Calculated properties

[rev-vdW-DF2] CH3 adsorbate layer on the mixed Mo–N termination of β-Mo2N(001), 1.08 nm² cell: φ (coverage 9.3 nm⁻²) = 4.84 eV, adsorbate Bader charge, averaged over the adlayer, at 9.3 adsorbates/nm² = -0.37 e, φ (coverage 11.1 nm⁻²) = 4.91 eV, adsorbate Bader charge, averaged over the adlayer, at 11.1 adsorbates/nm² = -0.34 e
[rev-vdW-DF2] an adlayer of NH on Ni(111), 0.85 nm² cell (remark: the surface itself rearranges; at best metastable in rev-vdW-DF2): φ (coverage 15.3 nm⁻²) = 3.25 eV, adsorbate Bader charge, averaged over the adlayer, at 15.3 adsorbates/nm² = -0.56 e
[rev-vdW-DF2] O/IrAl(110) adlayer system with atomic O on the mixed Al/Ir termination, 1.02 nm² cell (remark: the surface itself rearranges): φ (coverage 8.8 nm⁻²) = 5.79 eV, adsorbate Bader charge, averaged over the adlayer, at 8.8 adsorbates/nm² = -1.43 e, φ (coverage 9.8 nm⁻²) = 5.82 eV, adsorbate Bader charge, averaged over the adlayer, at 9.8 adsorbates/nm² = -1.38 e, φ (coverage 11.7 nm⁻²) = 5.65 eV, adsorbate Bader charge, averaged over the adlayer, at 11.7 adsorbates/nm² = -1.37 e
[PBEsol on rescaled r2SCAN geometries] Ru (P6_3/mmc, #194), free-standing 0.86 nm diameter [10-10] nanowire, 20 atoms per repeat (remark: this method missed its lab check on elements' work functions): WF = 4.40 eV
[rev-vdW-DF2//r2SCAN+rVV10] initially bare Al(100), after adsorbing 12.6 H per nm², 1.27 nm² cell (remark: r2SCAN+rVV10 missed its lab check on level shifts): work function (WF) = 4.34 eV, ΔΦ relative to the unmodified surface = -0.10 eV
[r2SCAN] Al2Cu (I4/mcm, #140), free-standing 0.62 nm diameter [110] nanowire, 18 atoms per repeat, as Al12Cu6 (remark: this method missed its lab check on elements' work functions; magnetic here, unlike the bulk, perhaps spuriously): WF = 4.25 eV
[rev-vdW-DF2] layer of adsorbed N(CH3)2 on N-terminated ε-TaN(10-11), 1.12 nm² cell: φ (coverage 3.6 nm⁻²) = 3.51 eV, adsorbate Bader charge, averaged over the adlayer, at 3.6 adsorbates/nm² = -0.49 e, φ (coverage 4.5 nm⁻²) = 3.35 eV, adsorbate Bader charge, averaged over the adlayer, at 4.5 adsorbates/nm² = -0.51 e, φ (coverage 5.4 nm⁻²) = 3.38 eV, adsorbate Bader charge, averaged over the adlayer, at 5.4 adsorbates/nm² = -0.52 e
[PBEsol on rescaled r2SCAN geometries] AlRu (Pm-3m, #221), free-standing 1.12 nm thick (111) film, 13 atomic layers, both faces Al-terminated (remark: this method missed its lab check on elements' work functions): WF = 4.58 eV
[r2SCAN+rVV10] bare Mo(110), full inhibitor layer of benzotriazole (bound by benzotriazole → C6H5N3*), 1.54 nm² cell, 2.0 molecules per nm² (remark: sensitive to the site): surface work function = 3.53 eV
[r2SCAN] W (Im-3m, #229), free-standing 0.94 nm diameter [111] nanowire, 12 atoms per repeat (remark: this method missed its lab check on elements' work functions): WF = 4.46 eV
[r2SCAN+rVV10] F-covered NiAl(110) at a coverage of 4.3 F atoms/nm², starting from the clean surface, 0.92 nm² cell (remark: a rebuilt layer, which a real surface needn't reach; this method missed its lab check on level shifts): work function (WF) = 5.62 eV, ΔΦ relative to the unmodified surface = 0.75 eV
[r2SCAN+rVV10] H-adsorbed Ir(111) (θ = 3.9 H/nm², initially adsorbate-free surface), 0.76 nm² cell (remark: this method missed its lab check on level shifts): work function (WF) = 5.56 eV, ΔΦ relative to the unmodified surface = -0.09 eV
[rev-vdW-DF2] adlayer of ZrCp on Si-terminated ZrSi2(021) (axes c < a < b), 1.53 nm² cell: φ (coverage 2.6 nm⁻²) = 3.77 eV, adsorbate Bader charge, averaged over the adlayer, at 2.6 adsorbates/nm² = 0.76 e, φ (coverage 3.3 nm⁻²) = 3.54 eV, adsorbate Bader charge, averaged over the adlayer, at 3.3 adsorbates/nm² = 0.70 e, φ (coverage 3.9 nm⁻²) = 3.52 eV, adsorbate Bader charge, averaged over the adlayer, at 3.9 adsorbates/nm² = 0.65 e
[rev-vdW-DF2] adlayer of EtCp on Rh(211), 1.07 nm² cell (remark: a forced packing, past saturation): φ (coverage 4.7 nm⁻²) = 3.90 eV, adsorbate Bader charge, averaged over the adlayer, at 4.7 adsorbates/nm² = -0.26 e
[rev-vdW-DF2] atomic oxygen adsorbed as a layer on Si-terminated NbSi2(10-12), 1.53 nm² cell (remark: the surface itself rearranges; may be far too high, as forms that rebuild the surface were set aside): φ (coverage 18.2 nm⁻²) = 5.67 eV, adsorbate Bader charge, averaged over the adlayer, at 18.2 adsorbates/nm² = -1.53 e, φ (coverage 20.9 nm⁻²) = 5.65 eV, adsorbate Bader charge, averaged over the adlayer, at 20.9 adsorbates/nm² = -1.52 e
[rev-vdW-DF2] an adlayer of Cp on N/Ti-terminated TiN(100), 1.34 nm² cell: φ (coverage 3.0 nm⁻²) = 4.40 eV, adsorbate Bader charge, averaged over the adlayer, at 3.0 adsorbates/nm² = -0.54 e, φ (coverage 3.7 nm⁻²) = 4.62 eV, adsorbate Bader charge, averaged over the adlayer, at 3.7 adsorbates/nm² = -0.51 e, φ (coverage 4.5 nm⁻²) = 4.89 eV, adsorbate Bader charge, averaged over the adlayer, at 4.5 adsorbates/nm² = -0.47 e
[r2SCAN] MoSi2 (I4/mmm, #139), free-standing 1.13 nm thick (110) film, 5 atomic layers, with 5.6 H atoms/nm² adsorbed in an ordered layer on the top face (remark: this method missed its lab check on elements' work functions): work function Φ averaged over both faces = 4.71 eV
[rev-vdW-DF2] single Pd atom on freestanding pristine monolayer 1H-NbS2, where it lands, in a periodic sheet of 48 atoms: WF, atom side = 5.84 eV
[rev-vdW-DF2] adsorbed SiCl on Si-terminated PtSi(011), with lattice axes ordered b < a < c, 1.58 nm² cell: φ (coverage 6.3 nm⁻²) = 5.50 eV, adsorbate Bader charge, averaged over the adlayer, at 6.3 adsorbates/nm² = 0.26 e, φ (coverage 8.2 nm⁻²) = 5.58 eV, adsorbate Bader charge, averaged over the adlayer, at 8.2 adsorbates/nm² = 0.23 e, φ (coverage 8.9 nm⁻²) = 5.43 eV, adsorbate Bader charge, averaged over the adlayer, at 8.9 adsorbates/nm² = 0.20 e
[rev-vdW-DF2] layer of atomic carbon adsorbed on silicon-terminated HfSi(210) (cell axes ordered b < c < a), 1.07 nm² cell (remark: the surface itself rearranges; lies above a mixture of thinner and denser layers in rev-vdW-DF2): φ (coverage 9.4 nm⁻²) = 4.55 eV, adsorbate Bader charge, averaged over the adlayer, at 9.4 adsorbates/nm² = -2.17 e
[rev-vdW-DF2] an adlayer of iPr-amd on Si-terminated CoSi2(111), 1.49 nm² cell, iPr-amd: N,N'-diisopropylacetamidinate: φ (coverage 2.7 nm⁻²) = 4.07 eV, adsorbate Bader charge, averaged over the adlayer, at 2.7 adsorbates/nm² = -0.79 e
[r2SCAN+rVV10] pseudomorphic Os/TiN(111) with 1.0 ML of O substituting for the next N layer, 1 monolayer (remark: an idealized termination): work function (WF) = 4.97 eV, closest film–substrate contact to O, first film layer = 1.96 angstrom, Bader atomic charge averaged over the first layer = 0.27 e, surface-layer spin moment per atom, magnitude, from Hirshfeld analysis = 1.05 μ_B, d-band centre of the outermost atomic layer, referenced to the Fermi energy = -1.15 eV
[r2SCAN+rVV10] pseudomorphic Zr on bare c-TaN(100), 3 monolayers (remark: includes a change of the substrate itself; a soft, vacancy-free slab, unlike the real crystal; the slab's layers can slide, which moves energies by 0.2 eV): work function (WF) = 3.98 eV, closest film–substrate contact to N, first film layer = 2.43 angstrom, surface-layer spin moment per atom, magnitude, from Hirshfeld analysis = 0.48 μ_B, d-band centre of the outermost atomic layer, referenced to the Fermi energy = 1.43 eV
[PBEsol on rescaled r2SCAN geometries] Mo3Si (Pm-3n, #223), free-standing 0.48 nm diameter [100] nanowire, 6 atoms per repeat, as Mo4Si2 (remark: this method missed its lab check on elements' work functions; counted from a Fermi level inside its gap): WF = 4.41 eV